Calculated properties

At the B3LYP-D4/C-PCM with no outer waters level, [Mn(C$_{2}$HO$_{4}$)(H$_{2}$O)$_{4}$]+ (solvent: water) (octahedral, sextet, ligand bound by 2 carboxyl O, protonated at carboxyl O; ligand, in any protonation state: oxalate) shows a shortest Mn–O bond distance to the ligand's carboxyl O of 2.163 Å, a maximum Mn–O(carboxyl) bond distance of 2.301 Å, a shortest bond distance between manganese and an aqua ligand of 2.194 Å and a longest Mn–water bond distance of 2.216 Å.